Calculated properties

compound; space group; functional; remark; energy of mixing from Ir4In3Sn3 and Ir4Al3Sn3 in the P2/m structure [meV/atom]
monoclinic Ir₄AlIn₂Sn₃; #10; DFT-LDA; doubtful: it includes the strain energy of another functional's geometry; -21.41